First-principles data

With HSE06, we obtain for Co on B's site in BN in F-43m (charge -1, spin 3/2, about Td symmetry, nucleus: B with 4 N at 1.56 to 1.57 Å, 3.61 Å from the atom with the most spin, mean of 6 alike) (remark: in a test radical the isotropic part was over 25% off the all-electron value) a principal ¹¹B hyperfine value (smallest in size) of -0.62 MHz, a principal ¹¹B hyperfine value (middle in size) of -0.62 MHz, a principal ¹¹B hyperfine value (largest in size) of 0.95 MHz and a core-polarization part of the isotropic ¹¹B hyperfine coupling of 0.00 MHz.
Calculations on P-3m1 HfS2 doped with 1.7×10^21 cm^-3 Cl on S sites (5.56% substitution) (neutral dopants periodically arranged in the layered bulk, cell fixed to the undoped r2SCAN+rVV10 one, spin-orbit interaction omitted) with LAK on r²SCAN+rVV10 geometries (remark: the same calculation in HSE06 missed its lab check) yield a calculated change in the band gap (undoped host with as many electrons in jellium) of 0.033 eV, an optical effective mass (undoped host with as many electrons in jellium) of 0.751 m_e and a unscreened plasma energy (undoped host with as many electrons in jellium) of 1.74 eV.
With r²SCAN with semicore states, we obtain for a Ga atom (bonded to 5 O at 1.83 to 2.14 Å) in amorphous Ga-Zn oxide (Ga:Zn = 5:1) (defect-free, quenched sample 7) (remark: such values missed their lab check; a learned potential made the glass) a quadrupole coupling C_Q of ⁷¹Ga of -18.8 MHz.
Calculations on an intermediate of the gas-phase oxidative addition TaHCp2 + N2H4 → TaH(NH2)2Cp2 (spin multiplicity 3, containing both old and new bonds) with PW6B95-D3(BJ)//ωB97X-D3(BJ) (remark: not checked against measurements; strong spin-orbit coupling is left out) yield an enthalpy at 298 K relative to the separated reactants of 71.7 kJ/mol.
Calculations on Be in an interstitial position neighboring Ga-site Cd in wurtzite GaN (charge +1, C1 but nearly Cs symmetry, atom: the defect's Be, with 3 N and 5 Ga as neighbours) with r2SCAN yield an on-site force constant (stiffest axis, with all other atoms held) of 23.5 eV/Å², an on-site force constant (middle axis, with all other atoms held) of 16.6 eV/Å² and an on-site force constant (softest axis, with all other atoms held) of 8.47 eV/Å².
Calculations on an ordered monolayer of the amine C4H11N (R-NH2 → RNH2*, R = butyl) on pristine Ag(111) (1-molecule cell, 4.63 molecules/nm²) with rev-vdW-DF2 (remark: not checked against measurements) yield a reaction energy per molecule (from the uncoated surface and the gas, negative if favourable) of -0.70 eV, a reaction energy per area (from the uncoated surface and the gas, negative if favourable) of -3.2 eV/nm² and a work function of the uncoated surface of 4.77 eV.
Calculations on a C atom (bonded to 3 H and Si; one of 3 alike) of intact adsorbed SiMe3(NMe2) on bare anatase TiO2(101) (coverage 0.86 per nm²) with r²SCAN on r²SCAN+rVV10 geometries yield a Bader charge of C (ground state) of -0.76 e, a Bader charge of C (with the core hole, counting its charge) of -1.38 e, an adsorbate's gain of Bader electrons with the core hole (which overstates the charge transfer) of 0.10 and a range of the initial-state C 1s shifts over the like atoms (highest less lowest) of 0.32 eV.
With optB88-vdW//rev-vdW-DF2, we obtain for *CH3CH(CH3)OH → *CH3CH(CH3)O + *H on Ru(0001) predosed with oxygen to 9.8 atoms nm⁻² (slab area 1.02 × 10⁻¹⁴ cm² per cell) (remark: the same calculation in rev-vdW-DF2 missed its lab check on clean surfaces' barriers) an activation barrier from the adsorbed reactant of 1.35 eV and an energy of the transition state less that on the clean surface, both relative to the gas of 0.23 eV.
With r²SCAN ΔSCF, we obtain for W on Hf's site next to a vacancy of O in HfZrO4 in Pc (polar orthorhombic phase, Hf and Zr in alternate (001) planes, charge +2, on the O site with 2 Hf at 2.13 to 2.25 Å and 2 Zr at 2.13 to 2.26 Å, atom: Hf with 6 O at 2.01 to 2.22 Å, 2.4 Å from the defect) (remark: such values missed their lab check, which had only other elements; the ground state's spin is unsure; the frozen core may make Hf's shifts 10 to 20% too large) a core-level Hf 4f binding-energy shift (relative to the perfect crystal) of -0.05 eV, an initial-state part of the Hf 4f shift (relative to the perfect crystal) of 0.03 eV and a final-state (screening) part of the Hf 4f shift (relative to the perfect crystal) of -0.08 eV.
Calculations on an N dangling bond (backed by two Si and one Ga) near the interface of Si3N4 on the polar faces of Al0.25Ga0.75N (1.5 Å into the amorphous Si3N4 from interface 1, the metal face, (0001), of Al0.25Ga0.75N against Si3N4, total charge 0, reaction: N-H + H′2 → N-H′ + HH′) with r²SCAN + transition-state theory with a kT/h prefactor (remark: one path at one site in one model; not checked against measurements) yield a log10 of the zero-point-corrected forward rate per second (at 125 °C) of -4.5, a log10 of the zero-point-corrected forward rate per second (at 400 °C) of 2.9, a log10 of the zero-point-corrected reverse rate per second (at 125 °C) of -4.5 and a log10 of the zero-point-corrected reverse rate per second (at 400 °C) of 2.9.
With r²SCAN+rVV10, we obtain for a surface Mo atom (bonded to H and 10 Mo; level with the adsorbate-free surface's top heavy atom; one of 2 alike) beside the adsorbed product of the step Ti(NMe2)3* → Ti(NMe2)2* + NMe2* (earlier: Ti(NMe2)4 dissociates at its bond to NMe2) on pristine Mo(110) (0.89 nm⁻² coverage) (remark: the product may have lower forms) a bond length Mo-H of 2.12 Å, a shortest bond length Mo-Mo of 2.61 Å and a longest bond length Mo-Mo of 3.11 Å.
With HSE06, we obtain for N-site Se in β-N4Si3 (charge -2, spin 1/2, on the N site with 3 Si at a mean 1.74 Å, about C1 symmetry, nucleus: Si with 4 N at 1.71 to 1.74 Å, 3.02 Å from the atom with the most spin) (remark: this charge is never the stable one) a net spin on the atom (in its Voronoi cell) of 0.018 electrons, a net s spin on the atom (in its PAW sphere) of 0.006 electrons, a net p spin on the atom (in its PAW sphere) of 0.008 electrons and a net d spin on the atom (in its PAW sphere) of 0.002 electrons.
With r²SCAN+rVV10, we obtain for the reaction O-H* + Y(MeCp)3 → O-Y(MeCp)2* + MeCpH (first ligand exchange) on hydroxylated α-Al2O3(0001) slab carrying 15.3 bridging OH groups per square nanometre (simulation box cross-sectional area: 1.37 nm2) a zero-point correction to the activation barrier (from the adsorbed state) of -0.17 eV, a zero-point correction to the transition-state energy (relative to the separated reactants) of -0.20 eV and a zero-point correction to the reaction energy (from the separated reactants to the separated products) of -0.06 eV.
Calculations on the V_Ta–S complex in NTa in No. 187 with PBEsol on rescaled r²SCAN geometries (remark: not checked against measurements; the small cell strains the interstitial, raising its energy) yield a log10 of the vacancies per host atom needed to trap half of the S (100 °C) of -61.9, a log10 of the vacancies per host atom needed to trap half of the S (400 °C) of -34.8 and a log10 of the vacancies per host atom needed to trap half of the S (800 °C) of -22.2.
Calculations on Sr on Zr's site next to a vacancy of O in monoclinic ZrO2 in P21/c (in its lowest form at each charge) with HSE06 (remark: not checked against measurements) yield a transition level above valence band (-1/-2) of 4.86 eV, a pressure coefficient of the transition level's height above the valence band (-1/-2) of 9 meV/GPa and a pressure coefficient of the transition level's depth below the conduction band (-1/-2) of -13 meV/GPa.
With LAK on r²SCAN geometries, we obtain for an O atom (bonded to 4 Zn at 1.95 to 2.05 Å) in amorphous gallium-zinc oxide (1:5 Ga:Zn) (quenched, defect-free, sample ID 4) (remark: such values missed their lab check; a learned potential made the glass) a quadrupole coupling C_Q of ¹⁷O of -0.61 MHz.
With ωB97M(2) with measured sublimation enthalpies, we obtain for the reaction Ir(hfac)(CO)2(g) + 5/2 O3(g) → Ir(s) + CF3CHO(g) + 3/2 CF2O(g) + 1/2 CO2(g) + 3 CO(g) + 5/2 O2(g) (hfac: hexafluoroacetylacetonate) (remark: the same calculation in ωB97M-V missed its lab check) a reaction enthalpy at 298 K of -7.36 eV.
Calculations on the reaction Si2H6(g) + H* → Si2H5* + H2(g) (exchange with a surface group; the molecule's Si atom gives one of its own H atoms to the leaving group, and takes the surface's) at a surface Ge atom on hydrogen-passivated germanium (001) surface with 2×1 periodicity (slab model with a 2.56 nm² lateral cell) with HSE06-D3(BJ)//r²SCAN+rVV10 (remark: not checked against measurements) yield an activation barrier (from the adsorbed state) of 2.26 eV, a transition-state energy (relative to the separated reactants) of 1.70 eV, a reverse barrier (from the adsorbed products) of 2.41 eV and an overall barrier (largest rise from any state to a later one, desorption included) of 2.26 eV.
With r²SCAN on HSE06 geometries, we obtain for Br on O's site in monoclinic HfO2 in P21/c (charge 0, spin 1/2, on the O site with 3 Hf at a mean 2.08 Å, about C1 symmetry, nucleus: Br with 3 Hf at 2.49 to 2.68 Å and 4 O at 2.60 to 2.84 Å, part of the defect, 2.49 Å from the atom with the most spin) (remark: the isotropic part lacks core polarization; in a test radical the isotropic part was over 25% off the all-electron value) an isotropic ⁷⁹Br hyperfine coupling a of -12.1 MHz and an axial ⁷⁹Br hyperfine coupling b (A∥ = a + 2b) of -2.10 MHz.
With PW6B95-D3(BJ)//ωB97X-D3(BJ), we obtain for the reactant complex of the gas-phase ligand exchange SiH2(OCH3)2 + AlH3 → SiH3OCH3 + AlH2(CH3O) (singlet) (remark: not checked against measurements) an enthalpy at 298 K relative to the separated reactants of -94.0 kJ/mol.
Calculations on an isolated Co adatom on Ta(100) with transition-state theory on r²SCAN+rVV10 (remark: this method missed its lab check on barriers) yield a rate per path of hopping in the easiest direction (25 °C) of 1.2e-08 s⁻¹, a rate per path of hopping in the easiest direction (100 °C) of 0.00015 s⁻¹, a rate per path of hopping in the easiest direction (250 °C) of 6.9 s⁻¹ and a rate per path of hopping in the easiest direction (400 °C) of 2700 s⁻¹.
Calculations on an O atom (bonded to 2 In and 1 Ga; to 3 In and 1 Ga without the defect; 2.50 Å from the defect) at an O vacancy holding one H (charge -1; as H on metal; the missing O was bonded to 3 In and 1 Zn; nearest metals Zn at 1.7 Å, In at 1.9 Å, In at 2.0 Å, In at 2.4 Å and Ga at 3.7 Å) in amorphous In-Ga-Zn oxide (In:Ga:Zn = 2:1:1) with r2SCAN (remark: not checked against measurements; a learned potential made the glass; it may ionize in a larger cell; metals trap two of the electrons, and in HSE06 such forms are almost never as stable as charge +1; without the cell's charged background, about 0.2 eV higher per unit of positive charge; with the core hole its sign may differ) yield an initial-state O 1s binding-energy shift (relative to its element's mean in the defect-free film) of 0.31 eV and an initial-state O 1s binding-energy shift (relative to the same atom without the defect) of -0.19 eV.
Calculations on O-site Br in α-quartz GeO2 with r²SCAN with HSE06 band edges (remark: an unsure finite-size correction; the carriers may be the host's own; a charge may not be stable; the host's gap may be too narrow; this method missed its lab check) yield a transition level above valence band (+3/+1) of 0.69 eV and a transition level below conduction band (+3/+1) of 4.80 eV.
With harmonic transition-state theory on r²SCAN+rVV10//rev-vdW-DF2, we obtain for bond scission in adsorbed CH2CHNH2 yielding CHCHNH2* + H* on the Ni/Si termination of NiSi(010) (Miller indices for b < a < c) (remark: the same calculation in rev-vdW-DF2 missed its lab check on barriers) a log10 of the forward rate constant in s⁻¹ (200 °C) of -3.4, a log10 of the forward rate constant in s⁻¹ (300 °C) of -0.5, a log10 of the forward rate constant in s⁻¹ (400 °C) of 1.6, a log10 of the backward rate constant in s⁻¹ (300 °C, per site at unit coverages) of 2.8 and a log10 of the reaction probability per collision from the gas (300 °C) of 0.0.
With r²SCAN+rVV10, we obtain for the removal of one surface atom as GaF3(g) on hydroxylated β-Ga2O3(010) slab with terminal and bridging OH densities of 5.8 and 5.8 nm⁻², respectively, plus 5.8 adsorbed HF per nm² (periodic surface cell, 1.37 nm² in area) (remark: not checked against measurements; an upper bound; the starting surface has a lower form) a removal energy (at the easiest site found, with any ligands taken from the surface) of 5.02 eV.
Calculations on the sublimation Hf2(thd)2(OiPr)6(s) → Hf2(thd)2(OiPr)6(g) (molecular crystal, space group P-1, 1 formula unit per primitive cell, one ordered component of a disordered crystal) with rev-vdW-DF2 (remark: this method missed its lab check on differences between like compounds; this functional's sublimation energies depend on the pseudopotentials) yield a static sublimation energy (no vibrations) of 198.4 kJ/mol, a sublimation enthalpy at 298 K of 196.7 kJ/mol, an energy to separate the crystal into unrelaxed molecules of 209.0 kJ/mol and an energy change of a free molecule on relaxing from its shape in the crystal of -10.7 kJ/mol.
Calculations on an H atom (neighbours Ga at 1.56 Å (which has 3 O), In at 2.22 Å (4 O); nearest O at 2.43 and 2.44 Å) at an O vacancy with one H 2.8 Å away (charge -1; as H on metal; the missing O was bonded to 2 In and 2 Ga; the metals nearest to the vacant site are In at 1.8 Å, Ga at 1.9 Å, In at 2.2 Å, Ga at 2.5 Å and Ga at 3.6 Å) in amorphous indium-gallium oxide (2:1 In:Ga) with HSE06 on r²SCAN geometries (remark: such values missed their lab check, which had only other elements; a learned potential made the glass; metals trap two of the electrons, and in HSE06 such forms are almost never as stable as charge +1; includes a lasting rearrangement of the glass) yield a quadrupole coupling C_Q of ²H of 0.087 MHz and a field-gradient asymmetry η of 0.12.
Calculations on an O atom (neighbours Zn at 1.97 Å (which has 4 O), In at 2.20 Å (3 O), In at 2.23 Å (6 O), In at 2.41 Å (6 O); 2.62 Å from the defect) at an O vacancy (charge 0; the missing O was bonded to 1 In and 2 Zn; nearest metals In at 1.3 Å, Zn at 1.7 Å, Zn at 2.7 Å, Zn at 2.8 Å and Zn at 3.2 Å) in amorphous mixed oxide of indium, gallium and zinc in the atomic proportions 5:1:6 with LAK on r²SCAN geometries (remark: such values missed their lab check; a learned potential made the glass; includes a lasting rearrangement of the glass; the sign means little, as η is near 1) yield a quadrupole coupling C_Q of ¹⁷O of -0.77 MHz and a field-gradient asymmetry η of 0.87.
With r2SCAN, we obtain for diffusive transport of silver along the Ir(111)/TiN(111) coincidence interface (TiN terminated by Ti) (16:13 surface unit cells, twist angle 13.9°, in-plane strain in TiN of 0.8% and 0.8%) (remark: this method missed its lab check; an idealized interface; metastable, as the host can rebuild around the defect) a segregation energy from its most stable site in bulk Ir (negative if bound) of -0.42 eV.
With LC-ωPBE-D3(BJ)/SMD//B3LYP-D4, we obtain for the aqueous cleavage of the Si-Si bond of SiH(OSiH3)2-SiH3 (a cluster model of silicon's native oxide) by water (helped by H3PO4) (3 further explicit waters, etchant at 1 mol/L, associative path) (remark: this method missed its lab check) a Gibbs energy barrier at 25 °C (largest rise from the reactants or any minimum reached first) of 119.3 kJ/mol and a log10 of the Eyring rate per bond in s⁻¹ (25 °C, 1 mol/L of etchant) of -8.1.
With r²SCAN molecular dynamics, we obtain for the recoil ejection of W from the surface of bare W(100) surface (recoil direction 25° off the outward surface normal, random unblocked azimuth, given to an outermost W atom with 9 W-W bonds to the surface, 0.80 nm² supercell, 0 K) (remark: not checked against measurements; r2SCAN probably overstates the slab's magnetism; the free atom's calculated spin isn't the real one's) an outward kinetic energy left to the W once it has escaped (estimated after a recoil of 13.4 eV) of 0.18 eV, an outward kinetic energy left to the W once it has escaped (estimated after a recoil of 14.14 eV) of 0.93 eV and an outward kinetic energy left to the W once it has escaped (estimated after a recoil of 15.53 eV) of 2.23 eV.
With r²SCAN+rVV10//rev-vdW-DF2, we obtain for SiH3SiH2 adsorbed on Si-terminated IrSi(011) (axes b < a < c) precovered with 2.5 CH2CHCH2 per nm² (slab area 1.57 × 10⁻¹⁴ cm² per cell) (remark: the same calculation in rev-vdW-DF2 missed its lab check on clean surfaces) a formation energy (against SiH4(g) and H2(g)) of -1.79 eV.